First-principles data

When a surface Cl atom (bonded to Si of the adsorbate; 3.6 Å above the adsorbate-free surface's top heavy atom) beside reacted Si2H6 (split into ClH3Si (with Cl from the slab, with no bond to the surface) and SiH3 (on Si)) on Cl/Si(100)-(2×1) (1 ML, one Cl per dimer atom) (surface coverage 0.85 nm⁻²) is calculated with r2SCAN+rVV10 (remark: other products may be lower), the Cl–Si bond length to the adsorbate is 2.05 Å.
We ran r2SCAN+rVV10 on a Cl atom (in ClH2Si; bonded to Si; accepting an H bond from O) of the adsorbed product of the step O-SiMe3* + SiH2Cl2 → O-SiH2Cl* + SiMe3Cl (earlier: SiMe3(NMe2) binds at O-H and loses NMe2 as HNMe2) on OH-terminated α-cristobalite SiO2(101) bearing 4.9 single Si–OH groups per square nanometer (surface coverage 0.61 nm⁻²) (remark: the product may have lower forms) and found that its Cl–Si bond length is 2.06 Å, its H···A distance as acceptor A in O–H···A is 2.53 Å and its z − z(top heavy atom of the adsorbate-free surface) is 1.6 Å.